First-principles data

In experiments on MgO (Fm-3m), the electron affinity is 1 eV. HSE06@PBE gives the (10-10) surface of h-MgO [P63/mmc] (15.1 Å film) an E_vac − E_CBM of 1.9 eV.
PBEsol predicts that a (100)-oriented surface of HgCd2F6 [Immm, No. 71] (5.8 Å film) has an E_vac − E_CBM of 5.2 eV.
HSE06 gives an atomically thin sheet of PbGeS3 an E_vac − E_CBM of 3.3 eV.
PBE0@PBE gives the (110) surface of 3C-SiC [F-43m] (4.6 Å film, hydrogen-capped) an E_vac − E_CBM of 1.9 eV.
PBEsol predicts that a (110)-oriented surface of PbCoNb [F-43m, No. 216] (10.6 Å film) has an E_vac − E_CBM of 4.3 eV.
Experimentally, the (110) surface of GaAs (F-43m) has an electron affinity of 4.07 eV (single crystal, (110) face, photoelectric threshold minus gap). HSE06@PBE predicts that the (110) surface of zinc-blende GaAs [F-43m] (8.1 Å film) has an E_vac − E_CBM of 3.7 eV.
LDA predicts that a (110)-oriented surface of AlTaO4 (aluminum orthotantalate) [I4_1md, No. 109] (4.6 Å film) has an E_vac − E_CBM of 4.5 eV.
Experiment gives PbS (Fm-3m) an electron affinity of 4.6 eV (300 K). LDA gives a (001)-oriented surface of galena (lead monosulfide) (5.9 Å film) an E_vac − E_CBM of 3.1 eV.